Crystal & Symmetry & Functional & Result \\
\hline
χ-WCo$_3$ & - & DFT (r2SCAN) & log moment slope with log volume 2.78; hydrostatic bulk modulus 250 GPa \\
La$_2$PdCu$_3$Sb$_4$ & P$\bar{4}$m2 & DFT (r2SCAN) & permittivity at 633 nm (ε1) 0.54; permittivity at 633 nm (ε2) 21 \\
CeSeCl & P2$_1$/c & r2SCAN+rVV10 & field gradient Vzz (Se) 1.40 ×10²¹ V/m²; field gradient's asymmetry (Se) 0.62; field gradient Vzz (Cl) -4.38 ×10²¹ V/m²; field gradient's asymmetry (Cl) 0.78; quadrupole coupling size (Cl) 8.65 MHz; highest NQR line (Cl) 4.74 MHz \\
Na$_2$MgMnF$_6$ & P2$_1$/c & r2SCAN+U & other spins edge below the valence band top 3.10 eV; other spins edge above the conduction band bottom 0.46 eV \\
Pb$_2$UO$_5$ & C2/c & DFT (r2SCAN) & nearest neighbours (U–O) 2.03 Å; nearest neighbours (Pb–O) 2.38 Å \\
Hf2Co2Ir2InGa & P-4m2 & DFT (r2SCAN) & volume 16 Å³ per atom \\
BaCaSn$_3$ & P4$_2$/mmc & DFT (r2SCAN) & mean Bader basin volume (Ba) 30.8 Å³; mean Bader basin volume (Ca) 15.6 Å³; mean Bader basin volume (Sn) 39.6 Å³ \\
La$_2$Cu$_3$AgAs$_4$ & P$\bar{4}$m2 & DFT (r2SCAN) & mean Bader charge (La) 1.65 e; mean Bader charge (Cu) 0.06 e; mean Bader charge (Ag) -0.08 e; mean Bader charge (As) -0.85 e \\